Computed values

Q: What does r²SCAN give for Al at the grain boundary of a Σ13 (510)[001] symmetric tilt bicrystal of bcc Mo (substituting for Mo, 1.32 solute atoms per nm²)?
A: The minimum Al-Mo distance is 2.56 angstrom, the net Bader charge of the Al solute atom is 1.22 e and the Δδ_n (normal expansion, relative to clean GB) is -0.03 angstrom.